Simulation summary

Compound; Symmetry; Case; Theory; ²⁷Al quadrupolar coupling constant [MHz]; Voronoi spin population of the atom [electrons]
alpha-aluminum(III) oxide; R-3c; hydrogen–calcium defect pair (H_{i}–Ca_{Al}), charge +2, spin 1, about C1 symmetry, nucleus: Al with 6 O at 1.80 to 2.19 Å, 2.19 Å from the atom with the most spin; DD-PBE0 on HSE06 geometries; -6.67; -0.008